With r²SCAN, we obtain for rhombohedral Sc₂PbS in R3̄m, rhombohedral a volume of 21.4 Å³/atom.
With vdW-DF3-opt2, we obtain for monoclinic Sc₅GeTe₅ in C2/m, monoclinic a net moment of 0.00 μB/atom.
Calculations on monoclinic SrHf₄S₈ in C2/m, monoclinic with r²SCAN+rVV10 yield a volume of 24.9 Å³/atom.
Calculations on tetragonal MgBeTe₂ in I4̄2d, tetragonal with derived from AMSET without the carriers' screening of phonons (r²SCAN's bands fitted to HSE06's, with spin-orbit coupling), and from the phonons' Boltzmann equation (r²SCAN+rVV10) yield a peak figure of merit with electrons at 600 K for the lattice scaled from 300 K of 0.057.
With HSE, we obtain for monoclinic Ca₂BiF in P2₁/c, monoclinic a calculated least direct gap of 1.47 eV, a density of 4.82 g/cm³ and an energy above competing phases of 24 meV/atom.
With Meep, on r²SCAN, we obtain for cubic Sc₃GaO in Pm3̄m, cubic a wire-grid extinction ratio at 193 nm of 11.4 dB and a wire-grid transmittance at 193 nm of 28 %.
With r²SCAN, we obtain for tetragonal Cd₂GeS₄(100) surface in I4̄2m, tetragonal a surface energy of 0.38 J/m2.
With r²SCAN+rVV10, we obtain for triclinic CuZn₃InS₅ in P1, triclinic a lattice thermal conductivity along a at 300 K by the Boltzmann equation in r2SCAN of 13.44 W/(m K), a lattice thermal conductivity along b at 300 K by the Boltzmann equation in r2SCAN of 12.42 W/(m K), a lattice thermal conductivity along c at 300 K by the Boltzmann equation in r2SCAN of 11.78 W/(m K), a free path beyond which half of the heat is carried at 300 K by the Boltzmann equation in r2SCAN of 260.9 nm, a mean lattice thermal conductivity with one isotope of each element at 300 K by the Boltzmann equation in r2SCAN of 12.71 W/(m K) and a share of the heat-carrying phonons' scattering that is by four-phonon collisions in r2SCAN with dispersion forces at 300 K of 16.7 %.